Simulation summary

According to GGA-PBEsol, CoYGe2 [Cmcm, no. 63] has an incompressibility of 116 GPa. At the RS-DDH level, oxygen [C2/m, no. 12] (pressure: 3 GPa) shows a calculated VBM–CBM gap of 2.13 eV.